Computed values

According to BEEF-vdW on rescaled rev-vdW-DF2 geometries, outward diffusion of O at the Si-terminated C49-TiSi2(021) surface (axes a < c < b, the most weakly bound atom of an adsorbed layer of 4.9 O atoms/nm² (4 per cell), with the others left on the surface, from its most stable site up to 2.37 Å deep to that on the surface) (remark: not checked against measurements; the real surface would probably be partly covered by its own adatoms) has an overall energy barrier without zero-point correction of 0.21 eV.
According to RPBE//r2SCAN+rVV10, the reaction N-H* + Zr(OMe)4 → N-Zr(OMe)3* + MeOH (first ligand exchange) on NH2/NH-terminated β-Si3N4(0001) (6.0 and 6.0 nm⁻², respectively) (1.50 nm² cell) (remark: r2SCAN+rVV10 missed its lab check on barriers; the path ends above the lowest product, and the step's own rise may be far lower) has an overall kinetic barrier (largest E_later − E_earlier over all pairs of states, counting desorption) of 1.22 eV.
At the RPBE//r2SCAN+rVV10 level, the etch step *Ta + *F → TaF(g) (the Ta is an adatom, and takes F from the terrace) on Ta(110) with 0.8 F per nm² on its terrace (1.23 nm² cell) (remark: not checked against measurements; a higher saddle may lie on the way; its electronic state is in doubt) shows an overall barrier height with desorption, max(Ej − Ei) for state j after state i of 5.23 eV.
According to rev-vdW-DF2, outward O diffusion at W(100) (1.2 O atoms/nm², from its most stable site 2.15 to 4.3 Å deep to that up to 2.15 Å deep) (remark: this method missed its lab check) has an overall energy barrier without zero-point correction of 0.11 eV, a ΔZPE‡ of -0.02 eV and a prefactor of the rate constant at 300 °C of 6.8e+12 s⁻¹.
At the r2SCAN+rVV10 on rescaled rev-vdW-DF2 geometries level, outward O diffusion at Ru(0001) (the most weakly bound atom of an adsorbed layer of 10.5 O atoms/nm² (6 per cell), with the others left on the surface, from its most stable site up to 2.15 Å deep to that on the surface) (remark: not checked against measurements) shows an overall energy barrier without zero-point correction of 1.47 eV.
At the r2SCAN+rVV10 on rescaled rev-vdW-DF2 geometries level, F diffusion away from the bulk at the Sc-terminated ScSi(010) surface (axes c < a < b, the most weakly bound atom of an adsorbed layer of 5.2 F atoms/nm² (3 per cell), with the others left on the surface, from its most stable site up to 2.15 Å deep to that on the surface) (remark: not checked against measurements; a lower route may have been missed; the saddle leads to a state with another adatom moved) shows an overall energy barrier without zero-point correction of 0.27 eV.
According to rev-vdW-DF2, F diffusion away from the bulk at the Si-terminated Mo3Si(110) surface (the most weakly bound atom of an adsorbed layer of 10.3 F atoms/nm² (7 per cell), with the others left on the surface, from its most stable site 2.15 to 4.3 Å deep to that up to 2.15 Å deep) (remark: not checked against measurements) has an overall energy barrier without zero-point correction of 0.28 eV, a ΔZPE‡ of -0.01 eV and a prefactor of the rate constant at 300 °C of 6e+12 s⁻¹.
According to RPBE on rescaled rev-vdW-DF2 geometries, inward diffusion of H at the Co/Si-terminated CoSi2(110) surface (the most weakly bound atom of an adsorbed layer of 9.9 H atoms/nm² (8 per cell), with the others left on the surface, from its most stable site on the surface to that up to 2.15 Å deep) (remark: not checked against measurements; metastable, as a structure with another adatom moved lies lower; the saddle leads to a state with another adatom moved) has an overall energy barrier without zero-point correction of 1.29 eV.
According to rev-vdW-DF2//r2SCAN+rVV10, the reaction O-SiH2(NEt2)* + OH → O-SiH2(OH)* + NEt2 (ligand's substitution by a radical; following O-H* + SiH2(NEt2)2 → O-SiH2(NEt2)* + HNEt2; the grafted Si is bonded to one O of the surface) on α-cristobalite SiO2(101) with single silanols (one OH per surface Si) at 4.9 per nm² (1.63 nm² cell) (remark: not checked against measurements; no saddle was found) has an overall kinetic barrier for reaction and desorption (largest cumulative climb between any state and a later one) of 0.77 eV.
According to ωB97M-V//r2SCAN+rVV10, the ligand transfer F* + BBr3 → Br* + BFBr2, which hands Br to a top Li atom (originally bonded to 5 F) on LiF(100) (1.18 nm² cell) (remark: r2SCAN+rVV10 missed its lab check on barriers; a lower path may exist; a more strongly bound state lies off this path; the saddle may be that of another motion) has an overall barrier height with desorption, max(Ej − Ei) for state j after state i of 0.50 eV.
According to RPBE on rescaled rev-vdW-DF2 geometries, migration of the H atom deeper into NiAl at its Al-terminated (100) surface (the most weakly bound atom of an adsorbed layer of 10.6 H atoms/nm² (7 per cell), with the others left on the surface, from its most stable site on the surface to that up to 2.15 Å deep) (remark: not checked against measurements) has an overall energy barrier without zero-point correction of 0.67 eV.
At the r2SCAN+rVV10 level, the etch step *OH + *OH → *O + H2O(g) (H2O forming from OH and a neighbouring OH; once the site has reacted with 2 HCl) on bixbyite-structured Y2O3 (111) surface without adsorbates (1.94 nm² cell) (remark: not checked against measurements; a better way to the gas may need less; the initial surface may have a lower form; the saddle may be that of another motion) shows an overall barrier height (greatest energy of any state above any preceding one, desorption steps included) of 3.52 eV.
At the r2SCAN+rVV10 on rescaled rev-vdW-DF2 geometries level, outward H diffusion at Mo(100) (the most weakly bound atom of an adsorbed layer of 10.1 H atoms/nm² (8 per cell), with the others left on the surface, from its most stable site 2.15 to 4.3 Å deep to that up to 2.15 Å deep) (remark: not checked against measurements) shows an overall energy barrier without zero-point correction of 0.23 eV.
According to rev-vdW-DF2//r2SCAN+rVV10, the etch step *In + *OH + HBr(g) → *In-Br + H2O(g) (HBr turning OH into H2O, with its Br going to In; once the site has reacted with 1 HBr) on bare amorphous InGaZnO4 (1.16 nm² cell) (remark: not checked against measurements; a higher saddle may lie on the way; one patch of a glass that a learned potential made; other bonds change too; the path doesn't form the gaseous product; the reference surface relaxed to a lower form) has an overall barrier height with desorption, max(Ej − Ei) for state j after state i of 1.18 eV.
According to r2SCAN+rVV10, the reaction Si-H* + SiH2(NMe2)2 → Si-SiH2(NMe2)* + HNMe2 (ligand exchange on a hydrogen-ended surface) on hydrogen-passivated Si(100)-2×1 surface with one H bonded to each dimer Si atom (1.18 nm² cell) (remark: not checked against measurements; a higher saddle may lie on the way; includes a rearrangement after desorption) has an overall kinetic barrier (largest E_later − E_earlier over all pairs of states, counting desorption) of 1.01 eV.
According to BEEF-vdW on rescaled rev-vdW-DF2 geometries, outward diffusion of O at the Rh(111) surface (the most weakly bound atom of an adsorbed layer of 14.2 O atoms/nm² (8 per cell), with the others left on the surface, from its most stable site 2.15 to 4.3 Å deep to that up to 2.15 Å deep) (remark: not checked against measurements) has an overall energy barrier without zero-point correction of 1.14 eV.